Simulation summary

With DFT (r2SCAN), we obtain for a neutral Ta-on-Hf antisite in HfTa2C3 [I4/mmm] (30-atom cell) an average outward displacement of the defect's nearest neighbors of -0.028 Å and a maximum host-atom displacement Δr_max of 0.029 Å.
Calculations on AgCuIn4 [I422] with PET-OMAD-S (machine-learned potential) yield an elastic stiffness coefficient c44 of 11.88 GPa, a Poisson's ratio (Voigt–Reuss–Hill average) of 0.383, a longitudinal sound velocity v_l (polycrystalline) of 3.214 km/s, a transverse wave speed c_T in a polycrystalline solid of 1.400 km/s and a Debye temperature (elastic) of 172.0 K.
With DFT (PBEsol), we obtain for the (11-20) face of TaNbC2 [P-6m2, No. 187] (3.7 Å thin film) a mean density of states in a window of roughly ±0.2 eV centred on E_F of 0.308 states/eV per atom.
With RPBE, we obtain for a neutral nitrogen vacancy defect (site 4 of 8) in Ge3Si3N8 [Pm, No. 6] (28-atom supercell, referenced to the pure elements) (remark: doubtful: it includes the strain energy of another functional's geometry) a formation energy E_f of 1.78 eV.
Calculations on the (001) surface of C54 TiSi2 [Fddd] (8.5 Å film) with DFT (r2SCAN) yield a mean density of states in a window of roughly ±0.2 eV centred on E_F of 0.680 states/eV per atom.
With PET-OMat-S (machine-learned potential), we obtain for LuNiZnIn [F-43m, No. 216] a formation energy from the elements of -0.34 eV/atom.
Calculations on La3YAl4O12 [Im-3m, No. 229] with DFT (PBEsol) (remark: doubtful) yield a directional harmonic mean hole mass ⟨1/m_h*⟩⁻¹ of 0.848 mₑ.
With DFT (PBEsol), we obtain for the (100) face of HfSiO4 [Pmn21, No. 31] (6.0 Å thin film) an average nearest-neighbour interatomic distance of 1.745 Å, a distance between the top and bottom atomic planes of the slab of 5.860 Å and a shortest nearest-neighbor distance of 1.629 Å.
Calculations on the (100) surface of ε-HfH2 [I4/mmm] (3.5 Å film) with PBE+SOC yield a mean density of states in a window of roughly ±0.2 eV centred on E_F of 0.527 states/eV per atom.
Calculations on InGaAl2Sb4 [Cm, No. 8] with MACE-MPA-0 (machine-learned potential) (remark: without LO-TO splitting) yield a maximum zone-center phonon frequency (no LO-TO splitting) of 285 cm-1.
With rSCAN, we obtain for the (100) face of rutile GeO2 (6.6 Å thin film) (remark: doubtful: it includes the strain energy of another functional's geometry) a surface energy σ of 1.24 J/m2.
With HSE06@PBE, we obtain for a 2D sheet of Sb2SSeI2 [Pmc21, No. 26] (1-layer slab) a computed lowest direct bandgap of 2.415 eV.